{"formula": "AgIn2PSe2", "sg": "I-4m2", "xc": "DFT-PBEsol", "C44 [GPa]": 23.34, "VRH Poisson's ratio": 0.356, "longitudinal wave speed cL in a polycrystal [km/s]": 3.878, "transverse sound velocity vt of the polycrystalline aggregate [km/s]": 1.831, "Debye temperature from elastic constants [K]": 205.3}
{"formula": "AlCaAsO", "sg": "P63mc", "xc": "PET-MAD-S 1.6+D3(BJ) (machine-learned potential)", "C44 [GPa]": 48.55, "VRH Poisson's ratio": 0.240, "longitudinal wave speed cL in a polycrystal [km/s]": 6.234, "transverse sound velocity vt of the polycrystalline aggregate [km/s]": 3.647, "Debye temperature from elastic constants [K]": 458.0}